First-principles data

compound & space group & theory & B_0 [GPa] \\
\hline
NbTiGe & P-62m & MACE-MPA-0 (machine-learned potential) & 184 \\
BaMg & Pm-3m & PET-OMAD-S (machine-learned potential) & 16 \\
Sc2InAlN4 & C2/m & PET-OMat-S (machine-learned potential) & 193 \\
WMoSi2C4 & P3m1 & DFT-PBEsol & 237 \\
Zr3NbGa2C2 & P3m1 & PET-OMat-S (machine-learned potential) & 129 \\
Al4N3P & Pm & PET-OMat-S (machine-learned potential) & 145 \\
Ti2Au2InGa3 & Fmmm & PET-MAD-S 1.6 (machine-learned potential) & 101 \\
Nb2CoSi2 & Immm & MACE-MPA-0 (machine-learned potential) & 209 \\
K2SrMgBi2 & P-4m2 & MACE-MPA-0 (machine-learned potential) & 19 \\
Ti4NbC4 & I4/m & MACE-MPA-0 (machine-learned potential) & 239 \\
Ir2CoAl3 & P4/mmm & DFT-HSE06 & 201 \\
TiVCN & P4mm & MACE-MPA-0 (machine-learned potential) & 267 \\
PdAuSn & I4mm & DFT-PBEsol & 134 \\
ordered Sr0.75Ba0.25S & Pm-3m & DFT-PBEsol & 51 \\
Zn6In2N & Fm-3m & DFT-HSE06 & 75 \\
Hf2SiC & P6_3/mmc & DFT-PBEsol & 173 \\